Computed values

Formula, Symmetry, Functional, ⟨q_Bader⟩(Sc) [e], ⟨q_Bader⟩(Ag) [e], ⟨q_Bader⟩(Ga) [e]
ScAgGa2, Cmcm, r²SCAN, 1.53, -0.81, -0.36